MnNi$_6$Zn in P$\bar{6}$m2, neutral zinc-on-nickel antisite defect (Zn$_\text{Ni}$) (site 1 of 2), 24-atom supercell
functional: DFT (PBEsol)
average DOS within approximately ±0.4 eV of the Fermi level: 1.086 states/eV per atom
spin polarization around the Fermi energy: -7.29 %
total magnetization of the cell: 15.22 μ_B
highest spin moment of any atom: 2.998 μ_B

WPd$_3$Cu$_2$ in P4/mmm, silver at the copper position (Ag$_\text{Cu}$), sublattice concentration 1/8
functional: r2SCAN meta-GGA
average DOS within approximately ±0.4 eV of the Fermi level: 0.581 states/eV per atom

CaRh$_3$Sn$_2$ in P6mm, neutral calcium vacancy (V$_\text{Ca}$), 36-atom supercell
functional: HSE06 hybrid DFT
average DOS within approximately ±0.4 eV of the Fermi level: 0.406 states/eV per atom

C15 NpIr$_2$, strontium at the neptunium position (Sr$_\text{Np}$), sublattice concentration 1/8
functional: r2SCAN meta-GGA
average DOS within approximately ±0.4 eV of the Fermi level: 1.014 states/eV per atom
spin polarization around the Fermi energy: 44.59 %
total magnetization of the cell: 25.14 μ_B
highest spin moment of any atom: 3.580 μ_B

RuCu$_3$Al$_6$ in P3m1, iron at the aluminum position (Fe$_\text{Al}$) (site 3 of 6), sublattice concentration 1/24
functional: DFT (PBEsol)
average DOS within approximately ±0.4 eV of the Fermi level: 0.281 states/eV per atom
spin polarization around the Fermi energy: -8.37 %
total magnetization of the cell: 3.119 μ_B
highest spin moment of any atom: 2.748 μ_B

TiAl3-type Pd$_3$In, tin at the palladium position (Sn$_\text{Pd}$) (site 2 of 2), sublattice concentration 1/24
functional: r2SCAN meta-GGA
average DOS within approximately ±0.4 eV of the Fermi level: 0.419 states/eV per atom

Si$_8$C$_2$Sn$_5$Ge in I$\bar{4}$2m
functional: DFT (PBEsol)
average DOS within approximately ±0.4 eV of the Fermi level: 0.269 states/eV per atom

Fe$_6$Co$_2$PdNi$_3$ in P2/m, neutral nickel-on-iron antisite defect (Ni$_\text{Fe}$) (next to 2 Co, 4 Fe, 5 Ni and 1 Pd), 24-atom supercell
functional: HSE06 hybrid DFT
average DOS within approximately ±0.4 eV of the Fermi level: 0.365 states/eV per atom
spin polarization around the Fermi energy: -46.93 %
total magnetization of the cell: 46.56 μ_B
highest spin moment of any atom: 3.329 μ_B

La$_4$AgZn$_3$ in P4/mmm
functional: HSE03
average DOS within approximately ±0.4 eV of the Fermi level: 0.847 states/eV per atom

Ta8V in I4/mmm, Hf substituting for Ta (14-fold site), 1 in 24
functional: DFT (PBEsol)
average DOS within approximately ±0.4 eV of the Fermi level: 1.372 states/eV per atom

Ba$_2$Au$_4$In$_3$Sb in C222
functional: mBEEF
average DOS within approximately ±0.4 eV of the Fermi level: 0.497 states/eV per atom

Zr2Ti3Al3 in F222
functional: r2SCAN meta-GGA
average DOS within approximately ±0.4 eV of the Fermi level: 0.970 states/eV per atom
enthalpy of mixing ΔH$_{mix}$ from the Fmmm end members Ti$_5$Al$_3$ and Zr$_5$Al$_3$: 6.042 meV per atom